First-principles data

Within r2SCAN, tetragonal LaNb4O6 (space group No. 123) is found to have a 5d orbital population per La atom (occupied states) of 1.0, an occupied La 5d band center relative to the Fermi level of -6.19 eV, a 4f orbital population per La atom (occupied states) of 0.3, an occupied La 4f band center relative to the Fermi level of -3.42 eV, a 4d orbital population per Nb atom (occupied states) of 3.5 and an occupied Nb 4d band center relative to the Fermi level of -3.75 eV. Y2CrPt3Si4 (space group P-4m2) was studied in r2SCAN, where its 4d orbital population per Y atom (occupied states) equals 2.1, its occupied Y 4d band center relative to the Fermi level equals -2.89 eV, its 3d orbital population per Cr atom (occupied states) equals 5.1, its occupied Cr 3d band center relative to the Fermi level equals -2.17 eV, its 5d orbital population per Pt atom (occupied states) equals 8.9 and its occupied Pt 5d band center relative to the Fermi level equals -4.71 eV. monoclinic HfTa2Se4S2 (space group No. 6) was studied in r2SCAN+rVV10, where its 5d orbital population per Hf atom (occupied states) equals 2.7, its 5d orbital population per Ta atom (occupied states) equals 3.8, its 4p orbital population per Se atom (occupied states) equals 4.3, its occupied Se 4p band center relative to the Fermi level equals -2.99 eV, its 3p orbital population per S atom (occupied states) equals 4.5 and its occupied S 3p band center relative to the Fermi level equals -3.27 eV. Within r2SCAN, La2YPt2 (space group P4/mbm) is found to have a 5d orbital population per La atom (occupied states) of 2.2, an occupied La 5d band center relative to the Fermi level of -2.46 eV, a 4f orbital population per La atom (occupied states) of 0.2, an occupied La 4f band center relative to the Fermi level of -2.26 eV, a 4d orbital population per Y atom (occupied states) of 1.9 and an occupied Y 4d band center relative to the Fermi level of -1.83 eV. Within r2SCAN, tetragonal Ca2MgAl (space group No. 123) is found to have a 3p orbital population per Al atom (occupied states) of 3.1 and an occupied Al 3p band center relative to the Fermi level of -1.37 eV. Within r2SCAN, tetragonal VPt12Ga3 (space group No. 123) is found to have a 3d orbital population per V atom (occupied states) of 3.7, an occupied V 3d band center relative to the Fermi level of -2.42 eV, a 5d orbital population per Pt atom (occupied states) of 8.9, an occupied Pt 5d band center relative to the Fermi level of -3.61 eV, a 4s orbital population per Ga atom (occupied states) of 1.3 and an occupied Ga 4s band center relative to the Fermi level of -6.90 eV. Within r2SCAN, hexagonal La2Au3Zn6 (space group No. 189) is found to have a 3d orbital population per Zn atom (occupied states) of 10 and an occupied Zn 3d band center relative to the Fermi level of -7.52 eV. Within r2SCAN, tetragonal Ca2PtAu3Ga4 (space group No. 115) is found to have a 5d orbital population per Pt atom (occupied states) of 9.1, an occupied Pt 5d band center relative to the Fermi level of -3.39 eV, a 5d orbital population per Au atom (occupied states) of 9.6, an occupied Au 5d band center relative to the Fermi level of -5.33 eV, a 4s orbital population per Ga atom (occupied states) of 1.4 and an occupied Ga 4s band center relative to the Fermi level of -6.61 eV. tetragonal La2Pd2Sb (space group No. 127) was studied in r2SCAN, where its 5d orbital population per La atom (occupied states) equals 2.0, its occupied La 5d band center relative to the Fermi level equals -2.55 eV, its 4f orbital population per La atom (occupied states) equals 0.2, its occupied La 4f band center relative to the Fermi level equals -2.02 eV, its 4d orbital population per Pd atom (occupied states) equals 9.3 and its occupied Pd 4d band center relative to the Fermi level equals -3.34 eV. Within r2SCAN, hexagonal Ti6PdAs2 (space group No. 189) is found to have a 3d orbital population per Ti atom (occupied states) of 3.0, an occupied Ti 3d band center relative to the Fermi level of -1.53 eV, a 4d orbital population per Pd atom (occupied states) of 9.0, an occupied Pd 4d band center relative to the Fermi level of -4.55 eV, a 4s orbital population per As atom (occupied states) of 1.6 and an occupied As 4s band center relative to the Fermi level of -11.95 eV. Within r2SCAN, hexagonal Y2ScAl6 (space group No. 191) is found to have a 4d orbital population per Y atom (occupied states) of 2.4, an occupied Y 4d band center relative to the Fermi level of -2.11 eV, a 3d orbital population per Sc atom (occupied states) of 1.9, an occupied Sc 3d band center relative to the Fermi level of -1.58 eV, a 3p orbital population per Al atom (occupied states) of 2.2 and an occupied Al 3p band center relative to the Fermi level of -2.90 eV. Within r2SCAN, tetragonal La2RhSn8 (space group No. 123) is found to have a 5d orbital population per La atom (occupied states) of 2.4, an occupied La 5d band center relative to the Fermi level of -3.18 eV, a 4f orbital population per La atom (occupied states) of 0.3, an occupied La 4f band center relative to the Fermi level of -1.31 eV, a 4d orbital population per Rh atom (occupied states) of 8.5 and an occupied Rh 4d band center relative to the Fermi level of -2.98 eV.